First-principles data

HfCoSi (Pnma), (201) surface by r²SCAN => surface energy 2.40 J/m2
ScMgIn (P63/mmc), (0001) surface by r²SCAN => surface energy 1.09 J/m2
hexagonal SrPt2B(21-30) surface (P6222, #180) by r²SCAN => surface energy 1.15 J/m2
SmRh2Ge2 (I4/mmm), (103) surface by r²SCAN => surface energy 1.33 J/m2
cubic ordered GaAs0.875P0.125(100) surface (F-43m, #216) by r²SCAN => surface energy 1.00 J/m2
orthorhombic CoNiSi(013) surface (Pnma, #62) by r²SCAN => surface energy 1.98 J/m2
MgCdGe2P4 (I-4), (105) surface by r²SCAN (remark: may be polar) => surface energy 0.89 J/m2
rhombohedral TiVO3(01-12) surface (R3c, #161) by r²SCAN (remark: may be polar) => surface energy 1.48 J/m2
MgCu4Sn-type LaMgNi4(311) surface, no spin by r2SCAN+rVV10 => surface energy 1.71 J/m2
cubic Pr12Ni6Tl(310) surface (Im-3, #204), no spin by r²SCAN => surface energy 1.02 J/m2
Na5AgO4 (C2/m), (10-1) surface by r²SCAN => surface energy 0.57 J/m2
Y6Ga2N (Fm-3m), (111) surface by GGA-PBEsol => surface energy 1.14 J/m2
monoclinic LiLa2NbO6(011) surface (P21/c, #14), another cut by r²SCAN => surface energy 1.06 J/m2
tetragonal Cd2OTe(102) surface (I-42d, #122) by r2SCAN+rVV10 => surface energy 0.54 J/m2
monoclinic CoTi2S4(001) surface (C2/m, #12) by r²SCAN => surface energy 0.44 J/m2
orthorhombic AgTe5(011) surface (Cmcm, #63) by r2SCAN+rVV10 => surface energy 0.36 J/m2
half-Heusler LiZnAs(331) surface by r²SCAN => surface energy 0.59 J/m2
trigonal GdZnAlGe2(10-11) surface (P3m1, #156) by r²SCAN => surface energy 0.72 J/m2
trigonal MgBe2N2(10-11) surface (P-3m1, #164) by r²SCAN => surface energy 1.22 J/m2
monoclinic SrZnSn2(11-1) surface (P21/m, #11) by r²SCAN => surface energy 0.55 J/m2
triclinic MgMo3S4(100) surface (P1, #1) by r²SCAN (remark: may be polar) => surface energy 0.67 J/m2
monoclinic CaPd3P2(11-2) surface (C2/m, #12) by r²SCAN => surface energy 1.01 J/m2
monoclinic Ti5Sb(11-2) surface (C2/m, #12) by r²SCAN => surface energy 1.67 J/m2
tetragonal GdNi2B2(114) surface (I4/mmm, #139) by r²SCAN => surface energy 1.84 J/m2
orthorhombic TaVNi(011) surface (Amm2, #38), no spin by r²SCAN => surface energy 2.93 J/m2
AgCdAlTe3 (Cc), (111) surface by r2SCAN+rVV10 => surface energy 0.45 J/m2
cubic Na3SbTe3(100) surface (P213, #198) by r²SCAN => surface energy 0.22 J/m2
Co2Ga3 (P-3m1), (01-11) surface by r²SCAN => surface energy 1.41 J/m2
rhombohedral LaMg2Ni9(01-18) surface (R-3m, #166) by r²SCAN => surface energy 1.79 J/m2
β′-Mg9Si5(11-22) surface by r²SCAN => surface energy 0.95 J/m2
rhombohedral ordered Mg0.5Cd0.5O(10-14) surface (R-3m, #166) by r²SCAN => surface energy 0.84 J/m2
thortveitite-type Sc2Ge2O7(110) surface (C2/m, #12) by r²SCAN => surface energy 0.97 J/m2